Computed values

## oxygen vacancy near the GeO2/Ge(001) interface, 5.1 Å into the amorphous GeO2 from interface 2, total charge 0, reaction: Ge-Ge + a free H atom → Ge• + H-Ge, or a bridge of H
r2SCAN results
remark: one path at one site in one model; the start was held apart, and is no minimum; a doubtful saddle; may include a change elsewhere in the stack; no saddle lies above both ends; not checked against measurements
E_TS − E_IS: 0.00 eV

## undercoordinated In with one dangling bond, two bonds to As and one to O near the interface of HfO2-capped, In-terminated InAs(001), 0.3 Å into the InAs from interface 1, the upper cation-terminated (001) face of InAs against HfO2, total charge 0, reaction: among the atoms of In• + HF, a step that breaks As-In and F-H and forms As-H
HSE06 results
remark: one path at one site in one model; a more direct path may be much lower; the start was held apart, and is no minimum; the path dips below its start; not checked against measurements
E_TS − E_IS: 0.49 eV

## O vacancy near the Si(001)/SiO2 boundary (model no. 3), 0.1 Å into the amorphous SiO2 from interface 1, total charge +1, reaction: Si-H-Si → Si-Si + H on a nearby anion
r2SCAN results
remark: one path at one site in one model; more than one step, with one saddle converged; not checked against measurements
E_TS − E_IS: 1.87 eV
reverse energy barrier: 1.07 eV

## a regular Si-O bond near the interface of SiO2 on Si0.5Ge0.5(001) strained to Si, 0.6 Å into the Si0.5Ge0.5 from interface 1, total charge 0, reaction: Si-O + H2O → Si-OH + H-O
r2SCAN results
remark: one path at one site in one model; not checked against measurements
E_TS − E_IS: 1.62 eV
reverse energy barrier: 0.55 eV
reaction energy (negative = exothermic): 1.08 eV

## Ga dangling bond back-bonded to three N atoms near the HfO2/GaN(0001) interface, 0.7 Å into the GaN from interface 1, the Ga face, (0001), of GaN against HfO2, total charge 0, reaction: Ga-H + HF → Ga-F + H2
HSE06 results
remark: one path at one site in one model; not checked against measurements
E_TS − E_IS: 0.59 eV
reverse energy barrier: 1.06 eV
reaction energy (negative = exothermic): -0.47 eV

## O vacancy near the interface of HfO2/SiO2 on Si(110), 2.0 Å into the amorphous SiO2 from interface 3, the second interface of SiO2 with HfO2, total charge +1, reaction: H in the O vacancy → the vacancy + H on a nearby anion
HSE06 results
remark: one path at one site in one model; not checked against measurements
E_TS − E_IS: 2.64 eV

## an O vacancy near the interface of SiO2 on the polar faces of Al0.25Ga0.75N, 1.4 Å into the amorphous SiO2 from interface 1, the metal face, (0001), of Al0.25Ga0.75N against SiO2, total charge +1, reaction: H in the O vacancy → the vacancy + H on a nearby anion
HSE06 results
remark: one path at one site in one model; not checked against measurements
E_TS − E_IS: 3.00 eV

## normal As-As bond close to the interface between Al2O3 and the As-terminated In0.5Ga0.5As(001) surface, 1.2 Å into the In0.5Ga0.5As from interface 1, the upper As-terminated (001) face of In0.5Ga0.5As against Al2O3, total charge 0, reaction: among the atoms of As-As + NH3, a step that breaks As-Al, O-Al and N-H and forms As-H
r2SCAN+rVV10 results
remark: one path at one site in one model; a more direct path may be much lower; the reactants have a lower arrangement; not checked against measurements
E_TS − E_IS: 1.16 eV